First-principles data

PET-OMat-S (machine-learned potential) gives ZrTa3Si2 (Fmm2) an isotropic shear modulus μ (Hill approximation) of 106.1 GPa, a VRH Young's modulus of 266.5 GPa, a polycrystalline Poisson's ratio ν (Hill average) of 0.256, an aggregate compressional wave velocity VP of 5.352 km s⁻¹, a transverse wave speed cT in a polycrystalline solid of 3.064 km s⁻¹ and a Debye temperature from elastic constants of 394.8 K.
PET-OMat-S (machine-learned potential) gives SrAg2Se2 (P-3m1) an isotropic shear modulus μ (Hill approximation) of 14.20 GPa, a VRH Young's modulus of 38.86 GPa, an elastic stiffness c11 of 78.73 GPa, an elastic stiffness c12 of 37.53 GPa, an elastic stiffness c13 of 33.16 GPa and an elastic stiffness c33 of 76.49 GPa.
PET-OMat-S (machine-learned potential) gives TaMoNiAl (F-43m) an isotropic shear modulus μ (Hill approximation) of 69.63 GPa, a VRH Young's modulus of 185.5 GPa, an elastic stiffness c11 of 253.2 GPa, an elastic stiffness c12 of 149.2 GPa, an elastic stiffness c44 of 84.65 GPa and a polycrystalline Poisson's ratio ν (Hill average) of 0.332.
PET-OMAD-S (machine-learned potential) predicts that Sc3BSn (Pm-3m) has an isotropic shear modulus μ (Hill approximation) of 68.47 GPa, a VRH Young's modulus of 161.6 GPa, an elastic stiffness c11 of 198.2 GPa, an elastic stiffness c12 of 27.01 GPa, an elastic stiffness c44 of 58.96 GPa and a polycrystalline Poisson's ratio ν (Hill average) of 0.180.
SG4 gives Ga4In2PSb5 (P3m1) an isotropic shear modulus μ (Hill approximation) of 24.82 GPa, a VRH Young's modulus of 63.92 GPa, an elastic stiffness c11 of 84.53 GPa, an elastic stiffness c12 of 33.96 GPa, an elastic stiffness c13 of 28.72 GPa and an elastic stiffness c33 of 99.99 GPa.
DFT (PBEsol) predicts that YO2 (C2/m) has an isotropic shear modulus μ (Hill approximation) of 53.20 GPa, a VRH Young's modulus of 142.9 GPa, a polycrystalline Poisson's ratio ν (Hill average) of 0.343, an aggregate compressional wave velocity VP of 6.485 km s⁻¹ and a transverse wave speed cT in a polycrystalline solid of 3.169 km s⁻¹.
GFN1-xTB (tight binding) predicts that Ti3N (P6_322) has an isotropic shear modulus μ (Hill approximation) of 67.38 GPa, a VRH Young's modulus of 180.1 GPa, an elastic stiffness c11 of 268.5 GPa, an elastic stiffness c12 of 143.1 GPa, an elastic stiffness c13 of 135.7 GPa and an elastic stiffness c33 of 284.3 GPa.
DFT (r2SCAN) predicts that SnPb4S2Te3 (Cm) has an isotropic shear modulus μ (Hill approximation) of 18.59 GPa, a VRH Young's modulus of 46.80 GPa, a polycrystalline Poisson's ratio ν (Hill average) of 0.259, an aggregate compressional wave velocity VP of 2.784 km s⁻¹ and a transverse wave speed cT in a polycrystalline solid of 1.588 km s⁻¹.